{"formula": "an In vacancy with added H near the interface of amorphous Al2O3 on amorphous In3GaZn2O8", "case": "2.3 Å into the amorphous In3GaZn2O8 from interface 1", "xc": "r2SCAN", "remark": "one site in one model; includes a wider rearrangement of the stack; the defect moves or rebonds away from this site; not checked against measurements", "Eb (positive if bound) vs. interstitial H 5.3 Å into amorphous In₃GaZn₂O₈, EF at the conduction band minimum of amorphous In₃GaZn₂O₈ [eV]": 0.67}